DFT (LDA) run on a bilayer of BiTeI (Te-Bi-I from the bottom) in AbC CaB stacking, sites lettered from the bottom, anions in capitals (remark: not checked against measurements) finished: interlayer sliding energy measured from the AbC AbC registry = 98.06 meV per unit cell, d_int (distance between the layers' facing atomic planes) = 3.836 Å, potential step (top vacuum minus bottom vacuum) = -566.7 mV
r2SCAN+rVV10 run on shorted capacitor of polar (Pca21) Hf0.5Zr0.5O2 (001) on Ti-ended TiN(111) and under Mo(110), 8 cation planes thick, ordered alloy, rock-salt TiN and bcc Mo strained to fit the film, abrupt single-domain model, polarization counted from cubic fluorite, polarized away from the top interface (remark: not checked against measurements; the film became distorted at an interface) finished: out-of-plane polarization at the film center normalized to the bulk value = 80 %